1. ZrTiO4 (zirconium titanate) (space group C2), (1 0 0) surface plane, 9.7-Å-thick slab: SevenNet-l3i5+D3(BJ) (machine-learned potential) surface energy 1.08 J/m²
2. PdSe2 (palladium diselenide) (space group Pa-3), (0 1 0) surface plane, 6.3-Å-thick slab: LDA (remark: doubtful: it includes the strain energy of another functional's geometry) surface energy 0.60 J/m²